DFT results

rhombohedral Hf1 O3 Zn1 (R3c); NEVPT2; position of the ³T_2(³F) band of Ni²⁺ 0.981 eV; position of the ³A_2(³F) → ³T_1(³F) band of Ni²⁺ 1.67 eV; Ni²⁺ ³A_2 → ³T_1(P) transition energy 3.27 eV
cubic Ge1 Mg6 O8 (Fm$\bar{3}$m); NEVPT2; position of the ³T_2(³F) band of Ni²⁺ 1.108 eV; position of the ³A_2(³F) → ³T_1(³F) band of Ni²⁺ 1.89 eV; Ni²⁺ ³A_2 → ³T_1(P) transition energy 3.45 eV
monoclinic Mg3 Nb2 O8 (C2/m); NEVPT2; position of the ³T_2(³F) band of Ni²⁺ 1.013 eV; position of the ³A_2(³F) → ³T_1(³F) band of Ni²⁺ 1.73 eV; Ni²⁺ ³A_2 → ³T_1(P) transition energy 3.33 eV
orthorhombic Mg2 O3 Zn1 (Immm); NEVPT2; position of the ³T_2(³F) band of Ni²⁺ 1.129 eV; position of the ³A_2(³F) → ³T_1(³F) band of Ni²⁺ 1.91 eV; Ni²⁺ ³A_2 → ³T_1(P) transition energy 3.46 eV
orthorhombic Ba1 La2 Mg1 O5 (Immm); NEVPT2; position of the ³T_2(³F) band of Ni²⁺ 0.975 eV; position of the ³A_2(³F) → ³T_1(³F) band of Ni²⁺ 1.88 eV; Ni²⁺ ³A_2 → ³T_1(P) transition energy 3.47 eV
cubic F6 Hf1 Mg1 (Fm$\bar{3}$m), ion: Ni2+, site: Mg; NEVPT2; position of the ³T_2(³F) band of Ni²⁺ 0.83 eV; position of the ³A_2(³F) → ³T_1(³F) band of Ni²⁺ 1.44 eV; Ni²⁺ ³A_2 → ³T_1(P) transition energy 3.14 eV
cubic Mg1 O4 Zn3 (Pm$\bar{3}$m); NEVPT2; position of the ³T_2(³F) band of Ni²⁺ 1.105 eV; position of the ³A_2(³F) → ³T_1(³F) band of Ni²⁺ 1.88 eV; Ni²⁺ ³A_2 → ³T_1(P) transition energy 3.44 eV